## Al1 N1, C-Mg pair (C$_{N}$–Mg$_{Al}$), charge -1, spin 1/2, about C3v symmetry, nucleus: Al with 4 N at 1.90 to 1.93 Å, 2.82 Å from the atom with the most spin
PBEsol on HSE06 geometries results
remark: the isotropic part lacks core polarization
²⁷Al isotropic hyperfine coupling constant: 2.31 MHz
²⁷Al dipolar hyperfine coupling b (A$_{∥}$ = a$_{iso}$ + 2b): 0.60 MHz

## theta-Al$_{2}$O$_{3}$, F-H pair (F$_{O}$–H$_{i}$), charge -1, spin 1/2, on the O site with 3 Al at a mean 1.83 Å, about C1 symmetry, nucleus: Al with 3 O at 1.76 to 1.80 Å and 1 F at 1.93 Å, with the most spin
r²SCAN on HSE06 geometries results
remark: this charge is never the stable one; the isotropic part lacks core polarization
²⁷Al isotropic hyperfine coupling constant: 651 MHz
²⁷Al dipolar hyperfine coupling b (A$_{∥}$ = a$_{iso}$ + 2b): 28.5 MHz